Compound; Case; Method; Remark; Result
aqueous conversion of [Sn(C2H8N2)(OH)]⁺ (distorted trigonal pyramidal, singlet, ligand bound by 2 amine N) to [Sn(C2H8N2)(OH)(H2O)]⁺ (seesaw, singlet, ligand bound by 2 amine N); "balanced by liquid water; ligand, in any protonation state: ethylenediamine"; ωB97M-V/SMD//B3LYP-D4 with no outer waters; not checked against measurements; change in standard Gibbs free energy at 25 °C 5.9 kJ mol⁻¹
amorphous SiO2 with 4.1 OH per nm²; etch step (*O)3Si(OH) + HF(g) + NH3(g) → (*O)2SiF(OH) + *OH + NH3(g) (HF breaking the Si-O back bond, with NH3 as the proton's relay), at a site where one Si atom starts bonded to O at 1.59, O at 1.61, O at 1.64, O at 1.65 Å, 1.45 nm² cell; rev-vdW-DF2//r2SCAN+rVV10; "not checked against measurements; one patch of a glass that a learned potential made; one site of one small amorphous model; the surface is metastable, as it has a lower form"; "net reaction energy including product desorption, relative to the separated reactants -1.23 eV; reaction energy from the separated reactants to the separated products, at the best site found -1.34 eV; reaction energy from the separated reactants to the adsorbed products, before desorption -2.11 eV; product desorption energy 0.87 eV"
wurtzite Zn0.67Mg0.33O with Be on 4.17% of the cation sites; stress-free, one quasi-random Zn30Mg16Be2O48 cell; r2SCAN+rVV10; -; "effective coordination number around O 3.9; mean interatomic distance from O to its bonded neighbors 1.946 Å"
one C atom replacing O in the vicinity of the bixbyite-type In2O3(001)/amorphous Al2O3 interface; 6.2 Å away from interface 1, within the bixbyite In2O3; HSE06 hybrid DFT; "one site in one model; one charge is only metastable; the defect moves or rebonds away from this site; includes a wider rearrangement of the stack; an unsure charge correction; its depth differs with its charge; this method missed its lab check"; thermodynamic charge transition level ε(+6/+5) above the valence-band maximum of bixbyite In2O3 3.13 eV
amorphous Ga2O3; Ga atom (bonded to 4 O at 1.82 to 1.86 Å), sample 5, generated by quenching, no defect introduced; HSE06 on r2SCAN geometries; "such values missed their lab check; a learned potential made the glass"; ⁷¹Ga quadrupolar coupling constant C_Q 11.8 MHz
(10-10) surface of β-Si3N4 bearing 4.5 NH2 and 4.5 NH per square nanometer; band of the N-H stretch of NH bonded to two Si (2 modes per cell) at the reacting site before the step N-H* + Hf(NMe2)4 → N-Hf(NMe2)3* + HNMe2, in-plane cell area of 1.3 nm²; r2SCAN+rVV10; not checked against measurements; IIR per cell (E ⊥ surface) 6.7 km/mol
amorphous Ga-Zn oxide (Ga:Zn = 2:1); "O atom (bonded to 2 Ga and 2 Zn; 2.76 Å from the defect) at an O vacancy (charge 0; the missing O was bonded to 2 Ga and 1 Zn; nearest metals Ga at 1.4 Å, Ga at 1.6 Å, Zn at 2.4 Å, Ga at 3.1 Å and Ga at 3.3 Å)"; r2SCAN meta-GGA; "not checked against measurements; a learned potential made the glass; with the core hole its sign may differ"; "O 1s BE shift (initial state only) vs. mean O BE of the defect-free film 0.38 eV; O 1s BE shift (initial state only, same atom, defective minus pristine) -0.25 eV"
homogeneous gas-phase ligand metathesis IrCl3 + SiH3N(CH3)2 → Ir(N(CH3)2)Cl2 + SiH3Cl; -; r2SCAN-D4//ωB97X-D3(BJ); "not checked against measurements; strong spin-orbit coupling is left out"; ΔH‡ (298 K, singlet path, vs. separated reactants) -43.6 kJ mol⁻¹
RuCp2 adsorbed on hydroxylated tetragonal SrTiO3(001), SrO-ended, with 3.3 OH that bridge two Sr and 3.3 lattice OH per nm²; coverage 0.83 per nm², intact; rev-vdW-DF2//r2SCAN+rVV10; "not checked against measurements; the real surface's reconstruction is left out; the surface is metastable, as it has a lower form"; E_ads (negative for stable adsorption) -0.64 eV
a free-standing (110) film of 6 cation layers cut from rutile (P42/mnm) TiO2; 2×1 cell, bare, doped with 2 Nd for Ti and 1 O vacancy per 38 Å² cell, dopants in the middle layers; r2SCAN+rVV10; "not checked against measurements; the k-mesh can miss a band edge; 4f levels left out"; "ionization energy (IE) on the side with the higher vacuum energy 7.87 eV; E_vac − E_VBM at the surface with the lower E_vac 7.42 eV; electron affinity χ on the side with the higher vacuum level 5.66 eV; depth of the conduction band minimum below the lower of the two surface vacuum levels 5.20 eV; theoretical Eg (counting any surface states) 2.22 eV"
MoH2Cp2 adsorbed on Si-terminated tetragonal MoSi2(112) precovered with 3.0 (Cp) per nm²; in-plane cell area 1.65 nm²; rev-vdW-DF2; the search may have missed a lower arrangement of the layer; "closest H(ads)–Si(surf) contact 1.80 Å; max. Mo-C bond length (adsorbate) 2.33 Å; longest C-C bond length in the adsorbate 1.44 Å; max. Mo-H bond length (adsorbate) 1.82 Å"
amorphous HfO2 bearing 6.7 OH groups per square nanometer; "C atom (in a molecule with no bond to the surface; bonded to 2 C; one of 2 alike) of intact adsorbed 3-hexyne, adsorbate coverage of 0.84 per nm²"; PBEsol ΔSCF on r2SCAN+rVV10 geometries; "not checked against measurements; one small patch, and a learned potential made the glass"; core-level C 1s binding-energy shift (relative to C bonded to 2 C in gaseous hexyne) -0.79 eV
diamond-cubic Ge; single vacancy complexed with a H interstitial defect, at the measured lattice, charge -2, spin 1/2, about Cs symmetry, nucleus: Ge with 4 Ge at 2.45 to 2.46 Å, 4.27 Å from the atom with the most spin, mean of 2 alike; r2SCAN on HSE06 geometries; "probably depends on the cell's size; sensitive to the k-mesh"; Voronoi spin population of the atom 0.019 electrons
SiF4* → SiF3* + F* step on a RhSi(011) surface (MnP type, b < a < c) terminated by Si and precovered with 15.2 Si atoms per nm²; in-plane cell area 1.58 nm²; optB88-vdW//rev-vdW-DF2; not checked against measurements; energy of reaction with all species adsorbed separately -0.65 eV
TiN(111)/orthorhombic Hf0.5Zr0.5O2/TiN(111) stack with 5.6 additional O atoms per nm²; "Ti atom (bonded to 3 N at 2.05 to 2.09 Å and 3 O at 2.13 to 2.18 Å; bonded to the added O; in the electrode's outer plane that the polarization points towards) at interstitial O (1.2 Å outside the electrode's outer plane that the polarization points towards) in a stack"; r2SCAN ΔSCF; "atoms' shifts narrowly missed their lab check; one small model of the interface; the oxide has a head-to-head domain wall; includes a wider rearrangement of the stack; atoms move off their sites"; Ti 2p binding energy shift with respect to the same atom without the defect 0.01 eV
the gas-phase ligand exchange SnCl2 + In(CH3)3 → Sn(CH3)Cl + In(CH3)2Cl; -; collision-limit rate theory on r2SCAN-D4//ωB97X-D3(BJ); "not checked against measurements; no saddle was found, and the real rate may be far lower"; "common logarithm of an upper bound on the second-order rate coefficient in cm³ molecule⁻¹ s⁻¹ at 100 °C in the infinite-pressure limit -9.7; common logarithm of an upper bound on the second-order rate coefficient in cm³ molecule⁻¹ s⁻¹ at 200 °C in the infinite-pressure limit -9.7; common logarithm of an upper bound on the second-order rate coefficient in cm³ molecule⁻¹ s⁻¹ at 300 °C in the infinite-pressure limit -9.7; common logarithm of an upper bound on the second-order rate coefficient in cm³ molecule⁻¹ s⁻¹ at 400 °C in the infinite-pressure limit -9.6"